| formula | symmetry | case | theory | remark | result |
|---|---|---|---|---|---|
| cubic indium oxide | - | substitutional copper impurity at the indium site, charge 0, spin 1, on the In site with 6 O at a mean 2.18 Å, about S6 symmetry, nucleus: O with 1 Cu at 2.06 Å and 3 In at 2.16 to 2.22 Å, 2.06 Å from the atom with the most spin, mean of 6 alike | DD-PBE0 on HSE06 geometries | - | a_iso(¹⁷O) -23.4 MHz; ¹⁷O anisotropic hfi parameter (A∥ − a)/2 -13.0 MHz; ¹⁷O quadrupolar coupling constant C_Q -3.04 MHz; Voronoi atomic spin population ρ 0.151 electrons |
| amorphous Ga2O3 | - | Ga atom (bonded to 4 O; 3.21 Å from the defect) at an O vacancy (charge +2; the missing O was bonded to 4 Ga; nearest metals Ga at 1.9 Å, Ga at 2.1 Å, Ga at 2.4 Å, Ga at 2.6 Å and Ga at 3.1 Å) | DFT (r2SCAN) | not checked against measurements; a learned potential made the glass; without the cell's charged background, about 0.2 eV higher per unit of positive charge; with the core hole its sign may differ | initial-state ΔBE(Ga 1s) vs. the Ga mean in the defect-free film -0.07 eV; Ga 1s BE shift (initial state only, same atom, defective minus pristine) -0.02 eV |
| substrate-free TiO2 film (tetragonal rutile, P42/mnm) with (100) orientation and 6 layers of cations | - | 2×2 cell, with 1 × (O replaced by 2 F) on each face per 54 Å² cell | r2SCAN+rVV10 | not checked against measurements | out-of-plane distance between metal-ion layers 1 and 2, numbered from the termination with the higher vacuum level 2.379 Å; out-of-plane distance between metal-ion layers 2 and 3, numbered from the termination with the higher vacuum level 2.331 Å; out-of-plane distance between metal-ion layers 3 and 4, numbered from the termination with the higher vacuum level 2.281 Å; out-of-plane distance between metal-ion layers 4 and 5, numbered from the termination with the higher vacuum level 2.331 Å; out-of-plane distance between metal-ion layers 5 and 6, numbered from the termination with the higher vacuum level 2.384 Å |
| molybdenum disilicide | I4/mmm | substitutional tantalum impurity at the molybdenum site, rich limits from the elemental reference phases or the onset of spontaneous vacancy formation, neglecting secondary compound phases | RPBE on r2SCAN geometries | not checked against measurements; may not be converged with the cell's size | solution energy of Ta under Mo-rich conditions, relative to bulk Ta 0.38 eV; solution energy of Ta under Si-rich conditions, relative to bulk Ta -1.00 eV |